First-principles data

With HSE, we obtain for orthorhombic MgB2C2 (space group No. 58) a calculated largest energy gap near the Fermi level of 2.252 eV and a calculated HOMO-LUMO energy gap ΔEHL of 2.252 eV. With r2SCAN+SOC, we obtain for the (100) surface of SrZn2InGa (space group I4mm) (8.8 Å film) a DOS within ~0.2 eV of EF of 0.434 states/eV per atom. Calculations on tetragonal CdHg6ZnS8 (space group No. 111) with HSE yield a calculated largest energy gap near the Fermi level of 0.895 eV and a calculated HOMO-LUMO energy gap ΔEHL of 0.895 eV. Calculations on hexagonal Hf6PtSe2 (space group No. 189) with HSE yield a calculated bandgap energy of 0.0 eV. With SOGGA, we obtain for a (010)-oriented monoclinic Sc6Sb5Se surface (space group No. 12) (6.1 Å thick film) a workfunction of 4.2 eV. Calculations on V(Cd)⁰ in aluminate sodalite Cd4Al6O12S (46-atom simulation cell) with r²SCAN yield a total magnetic moment per cell of 2 Bohr magnetons and a largest atomic spin magnetic moment of 0.680 Bohr magnetons. With r2SCAN+rVV10, we obtain for the (10-11) surface of Nb10Ge7 (space group P-31m) (8.4 Å film) a DOS within ~0.2 eV of EF of 0.503 states/eV per atom. With HISS, we obtain for the (110) surface of Ag5Al4 (space group I4/mmm) (12.3 Å film) (remark: doubtful: it includes the strain energy of another functional's geometry) a surface energy per unit area of 0.9 J/m².